When lithium chloride(11-20) [P63/mmc] (10.6 Å thin film) is calculated with HSE06, the surface energy per unit area is 0.15 J/m2.
We ran HSE06 on PdAg2(0 0 1) [Pnma] (9.1 Å thin film) (remark: doubtful: it includes the strain energy of another functional's geometry) and found that its surface energy per unit area is 0.97 J/m2.
We ran PET-OMat-S+D3(BJ) (machine-learned potential) on cadmium telluride(0 0 1) [Pbca] (8.0 Å thin film) and found that its surface energy per unit area is 0.39 J/m2.
We ran SG4 on TlCdInBr6(11-20) [P312] (10.5 Å thin film) (remark: doubtful: it includes the strain energy of another functional's geometry) and found that its surface energy per unit area is 0.09 J/m2.
When Sr2In3Bi2(1 0 0) [C2/m] (11.2 Å thin film) is calculated with LDA, the surface energy per unit area is 0.55 J/m2.
When CrMoCN(11-20) [P3m1] (4.2 Å thin film) is calculated with r2SCAN, the surface energy per unit area is 3.04 J/m2.
When the (110) surface of Ti4Ta2C5 [C2/m] (4.4 Å film) is calculated with r2SCAN, the surface energy per unit area is 3.16 J/m2.
When Li2BrI(0 1 0) [Cm] (6.5 Å thin film) is calculated with r2SCAN+D3(BJ)-ATM (remark: doubtful: it includes the strain energy of another functional's geometry), the surface energy per unit area is 0.24 J/m2.
We ran PBEsol on Zr6In2N(1 1 1) [Fm-3m] (10.3 Å thin film) and found that its surface energy per unit area is 1.73 J/m2.
When Cu2Sb3(10-11) [R-3c] (14.0 Å thin film) is calculated with LDA (remark: doubtful: it includes the strain energy of another functional's geometry), the surface energy per unit area is 0.87 J/m2.
When the (110) surface of AuSbTe [C2/c] (8.4 Å film) is calculated with HSE06, the surface energy per unit area is 0.14 J/m2.
When the (110) surface of Co3Ga2Al [P4/mmm] (8.0 Å film) is calculated with r2SCAN, the surface energy per unit area is 1.91 J/m2.
We ran PBEsol on CuInSn(11-20) [R-3m] (6.7 Å thin film) and found that its surface energy per unit area is 0.74 J/m2.
We ran r2SCAN on the (100) surface of Mo3CrC4 [Imm2] (4.3 Å film) and found that its surface energy per unit area is 3.45 J/m2.
When the (010) surface of LiFeAl2O6 [C2/m] (8.4 Å film) is calculated with r2SCAN+rVV10 (remark: not the ground state; doubtful: it includes the strain energy of another functional's geometry), the surface energy per unit area is 1.66 J/m2.
We ran HSE06 on Sn3Ge5C2(0 1 0) [Imm2] (7.7 Å thin film) (remark: doubtful: it includes the strain energy of another functional's geometry) and found that its surface energy per unit area is 0.78 J/m2.
We ran HSE06 on nickel metavanadate(0 1 0) [Amm2] (5.3 Å thin film) and found that its surface energy per unit area is 0.39 J/m2.
When ZrTiGe(10-10) [P-62m] (6.1 Å thin film) is calculated with PBEsol, the surface energy per unit area is 2.43 J/m2.
When the (100) surface of SrRhSn [P4/nmm] (9.0 Å film) is calculated with HSE06 (remark: doubtful: it includes the strain energy of another functional's geometry), the surface energy per unit area is 0.68 J/m2.
When PdBiAs(0 0 1) [P213] (12.7 Å thin film) is calculated with SCAN+rVV10 (remark: doubtful: it includes the strain energy of another functional's geometry), the surface energy per unit area is 0.77 J/m2.
We ran HISS on ZrCu2Ga(1 1 0) [Fm-3m] (6.5 Å thin film) (remark: doubtful: it includes the strain energy of another functional's geometry) and found that its surface energy per unit area is 1.80 J/m2.
We ran PBEsol on Zr3Co2Cu3(10-10) [P-62m] (17.0 Å thin film) and found that its surface energy per unit area is 2.32 J/m2.
We ran HSE12s on YAgAl(11-20) [P-6m2] (9.1 Å thin film) (remark: doubtful: it includes the strain energy of another functional's geometry) and found that its surface energy per unit area is 1.37 J/m2.
When the (100) surface of VRh8 [I4/mmm] (8.0 Å film) is calculated with PBEsol, the surface energy per unit area is 2.86 J/m2.
We ran SG4 on In5P2AsSb2(1 0 0) [Imm2] (6.5 Å thin film) (remark: doubtful: it includes the strain energy of another functional's geometry) and found that its surface energy per unit area is 0.53 J/m2.
We ran PBEsol on ZrAu(1 1 0) [P4/nmm] (12.4 Å thin film) and found that its surface energy per unit area is 1.59 J/m2.
We ran MS1 on FePt2(0 0 1) [I4/mmm] (11.3 Å thin film) (remark: doubtful: it includes the strain energy of another functional's geometry) and found that its surface energy per unit area is 1.74 J/m2.
We ran PBEsol on Ag3Te(0001) [P63/mmc] (4.7 Å thin film) and found that its surface energy per unit area is 0.65 J/m2.
When the (311) surface of purple plague (AuAl2) [Fm-3m] (16.3 Å film) is calculated with PBEsol, the surface energy per unit area is 1.64 J/m2.
When the (101) surface of Ti2Cr [I4/mmm] (14.5 Å film) is calculated with r2SCAN, the surface energy per unit area is 2.50 J/m2.
When the (11-20) surface of V4ZnGeC2 [P-6m2] (5.9 Å film) is calculated with PET-OMAD-S (machine-learned potential), the surface energy per unit area is 2.70 J/m2.
We ran r2SCAN+D3(BJ) on NaCNS(0 1 0) [Pnma] (10.0 Å thin film) and found that its surface energy per unit area is 0.28 J/m2.